When CaGe(PO4)2 [C2/c] is calculated with TASK, the calculated min. direct gap minus Eg (TASK mGGA) is 0.02 eV. We ran r2SCAN+D4 on TiMo7S16 [Cm] and found that its calculated bandgap energy is 0.00 eV. When the (100) surface of Sr2ScRuO6 [C2/m] is calculated with r2SCAN+rVV10 (remark: from the mean of two faces 1.8 eV apart; about 1.6 eV more on a face of like energy), the EA (semi-local DFT) is 3.71 eV and the IE (semilocal DFT) is 4.46 eV. We ran a hydrogen-like model (on r2SCAN's band mass) on interstitial C in In3GaO6 [Ia-3] (remark: a hydrogen-like estimate) and found that its depth of the donor charge transition level from the CBM is 0.02 eV. We ran r2SCAN meta-GGA on the (001) face of Ba3In2O6 [I4/mmm] and found that its valence band maximum below the vacuum level is 4.40 eV. We ran r2SCAN meta-GGA on HfSiS [P4/nmm] and found that its heat of formation is -1.26 eV per atom. We ran r2SCAN meta-GGA on the (100) face of Cu2InS3 [Fdd2] and found that its surface formation energy is 0.54 J m⁻². When Zn2MnO4 [Pbam] is calculated with r2SCAN meta-GGA, the shear modulus G is 64 GPa and the Young modulus is 169 GPa. When the (011) face of Sr2CdAs2 [Cmc21] is calculated with r2SCAN+rVV10, the surface formation energy is 0.85 J m⁻². When the (30-31) surface of 2H-BaNiO3 [P63/mmc] (no spin) is calculated with r2SCAN+U (remark: may be polar), the surface formation energy is 1.09 J m⁻². When Y2GeSe4 [Fd-3m] is calculated with the study of doping limits (r2SCAN+rVV10, against HSE06's band edges), the CBM energy minus n-type Fermi-level pinning energy is 1.04 eV and the p-type doping limit relative to the valence band maximum is 0.00 eV. We ran r2SCAN+rVV10 on Nb2MoO6 [P-31m] and found that its heat of formation is -2.52 eV per atom. When ordered SnSe0.75S0.25 [Pm] is calculated with the study of doping limits (r2SCAN+rVV10, against HSE06's band edges), the CBM energy minus n-type Fermi-level pinning energy is 0.024 eV and the p-type doping limit relative to the valence band maximum is -0.44 eV. We ran the study of a defect (r2SCAN, against HSE06's band edges) on the Ni(i) defect in CZTS [I-42m] and found that its energy of formation of the defect with the Fermi energy at the gap centre, in the growth limit that favours it is 1.73 eV and its interstitial formation energy at mid-gap (elemental reference) is 1.45 eV. We ran r2SCAN meta-GGA on Sc3Ni6Ge2 [Im-3m] and found that its current spin polarisation (positive for majority spin) is 0.00 %, its lowest Drude plasma frequency in any crystal direction is 1.68 eV, its max. eigenvalue of the ωp tensor is 1.68 eV, its ρ × λ is 32.1 10⁻¹⁶ Ω m², its minimum ρλ over the transport axes is 32.1 10⁻¹⁶ Ω m² and its resistivity–mean free path product along the least favorable axis is 32.1 10⁻¹⁶ Ω m². When the (11-1) face of Dy4Te3S4 [C2/m] is calculated with r2SCAN meta-GGA (remark: 4f levels left out), the valence band maximum below the vacuum level is 5.57 eV.